First-principles data

crystal; symmetry; theory; calculated bandgap [eV]
Rb3Y2(BO3)3; Pna21; HSE06; 5.96